compound  symmetry  theory  incompressibility [GPa]
MoCrB2  I41md  SevenNet-0 (machine-learned potential)  297